Simulation summary

HSE06 hybrid DFT run on HgCaC4N4S4 [I-4] (remark: doubtful: it includes the strain energy of another functional's geometry) finished: formation energy = -0.10 eV per atom
PET-OMAD-S (machine-learned potential) run on LiZrRuSb [No. 216] finished: formation energy = -0.61 eV per atom
SCAN run on TiMnRhGe [F-43m] finished: formation energy = -0.69 eV per atom
r2SCAN meta-GGA run on Co₂TaAl₃ [No. 65] finished: formation energy = -0.20 eV per atom
r2SCAN meta-GGA run on Mg₃Zr [No. 123] finished: formation energy = 0.00 eV per atom
SOGGA run on Sc₂PtAg [No. 123] finished: formation energy = -0.74 eV per atom
BLYP run on Al₄Si [No. 87] finished: formation energy = 0.16 eV per atom
r²SCAN+SOC run on InGa₃AlSb₅ [No. 160] finished: formation energy = -0.22 eV per atom
r2SCAN meta-GGA run on HfSnPtSe₆ [No. 149] (remark: doubtful: it includes the strain energy of another functional's geometry) finished: formation energy = -0.76 eV per atom
r²SCAN+SOC run on Tl2AsBi [I-42d] (remark: doubtful: it includes the strain energy of another functional's geometry) finished: formation energy = 0.10 eV per atom
r2SCAN meta-GGA run on CoNi2IrAl4 [Pmmm] finished: formation energy = -0.72 eV per atom
r²SCAN-L run on YNbAl₄ [No. 216] finished: formation energy = -0.44 eV per atom
GGA-PBEsol run on Zr₄Ti₂O₃ [No. 12] finished: formation energy = -1.81 eV per atom
WC run on Zr₄Ga₃Si₅ [No. 8] (remark: doubtful: it includes the strain energy of another functional's geometry) finished: formation energy = -0.66 eV per atom
DFT-LDA run on InAlS₃ [No. 12] (remark: doubtful: it includes the strain energy of another functional's geometry) finished: formation energy = -0.83 eV per atom
GGA-PBEsol run on CsCdAs [P4/nmm] finished: formation energy = -0.43 eV per atom
SOGGA run on Ti5Ir [Cmmm] finished: formation energy = -0.35 eV per atom
HSE06 hybrid DFT run on CsSrBiBr6 [P312] finished: formation energy = -1.65 eV per atom
r2SCAN meta-GGA run on Ti₂MnIr₂CuGa₂ [No. 115] finished: formation energy = -0.61 eV per atom
GGA-PBEsol run on Nb₂CrMn [No. 225] finished: formation energy = -0.05 eV per atom
HSE06 hybrid DFT run on Fr₂Na₃I₂Cl₃ [No. 8] finished: formation energy = -1.77 eV per atom
PET-OMat-S (machine-learned potential) run on Cu₂CdSnTe₃S [No. 8] finished: formation energy = -0.26 eV per atom
GGA-PBEsol run on CdHg₂Te₂Se [No. 36] finished: formation energy = -0.25 eV per atom
PET-OMat-S (machine-learned potential) run on Sr4BiTe2Br [I4/mmm] finished: formation energy = -1.58 eV per atom